First-principles data

reaction producing ScF₂(OH)(H₂O) plus Sc(OH)₃(H₂O) from Sc(OH)₂(OScF(OH)(H₂O))(H₂O) and HF in aqueous medium, undissociated species, c = 1 mol/L, pure H2O as implicit solvent only
functional: ωB97M-V/C-PCM//B3LYP-D4
remark: checked against only a few measurements
ΔrG(25 °C): -21.5 kJ mol⁻¹